Sr2Sb2O2S3 in P2/c by DFT-r2SCAN => formation energy from the elements -1.71 eV atom⁻¹
MgH5AsO6 in #1 by r2SCAN+rVV10 => net magnetization 0.00 μB per atom
InBaLiP2 in #14 by DFT-PBE => theoretical band gap E_g 1.10 eV
CoCs2SiO4 in #36 by r2SCAN+U => ρ_calc 4.66 g/cc, formation energy ΔE_cp relative to the most competing phases -27 meV atom⁻¹
Nd2PbO2 in #139 by DFT-r2SCAN => average volume per atom 23.0 Å3/atom
Fe2MnO2F4 in #136 by a study of an altermagnet's splitting in HSE06 (with r2SCAN+U's k-mesh correction) (remark: from a coarse k-mesh) => average altermagnetic splitting ⟨ΔE⟩ from HSE06 0.220 eV
N4H9I3 in #160 by r2SCAN+D4 => ρ_calc 2.91 g/cc, formation energy ΔE_cp relative to the most competing phases 319 meV atom⁻¹
NiPtCl6 in R3 by r2SCAN+rVV10 => theoretical minimum direct energy gap 2.01 eV
MnAs2 in #205 by DFT-r2SCAN => E(lowest collinear) − E(noncollinear) 0.0 meV per magnetic atom, stabilisation energy of non-collinear magnetic order at fixed crystal structure 0.0 meV per magnetic atom, energy gain of noncoplanar order over the lowest coplanar or collinear state 0.0 meV per magnetic atom, stabilisation energy of the lowest-energy order found (collinear or non-collinear) with respect to the candidate's own magnetic order 0.0 meV per magnetic atom, m_net per magnetic atom (spins free to rotate) 3.01 μB, magnetisation μ₀M with spins free to rotate 0.63 T
Cr4AgTl3O14 in #15 by r2SCAN+rVV10 => theoretical band gap E_g 1.83 eV
CsFrSe2 in #44 by Slack's formula on r2SCAN's elastic constants => κ_L (Slack, 300 K) 0.1 W m-1 K-1
CoK4O2I in #71 by DFT-r2SCAN => ρ_calc 2.45 g/cc, formation energy ΔE_cp relative to the most competing phases 116 meV atom⁻¹, cohesive energy 3.10 eV atom⁻¹, electronic DOS g(E_F) 0.23 per eV per atom
MgSiTe3 in C2/m by r2SCAN+rVV10 => ρ_calc 4.16 g/cc, cohesive energy 3.21 eV atom⁻¹
Li2CrO3 in Immm by r2SCAN+U => average volume per atom 8.1 Å3/atom
HgCs2GeO4 in #5 by r2SCANh => net magnetization 0.00 μB per atom
PdGd2 in #62 by DFT-r2SCAN => average volume per atom 26.1 Å3/atom